Calculated properties

- amorphous SiO2 film surface with an areal OH density of 4.1/nm², reaction O-[C3H9Si]* + MoCl5 → O-MoCl4* + [C3H9Si]Cl at a full inhibitor layer of (dimethylamino)trimethylsilane (bound by SiMe3(NMe2) + H* → SiC3H9* + C2H7N; 2.8 per nm²), 1.45 nm² supercell: r²SCAN+rVV10 (remark: not checked against measurements; one patch of a glass that a learned potential made; the slab has a lower form) apparent barrier (transition state vs. separated reactants) 1.11 eV, E_a from the adsorbed state 1.67 eV, reaction energy with the products still adsorbed, referenced to the separated reactants -0.17 eV, reaction energy including product desorption, relative to the separated reactants 0.11 eV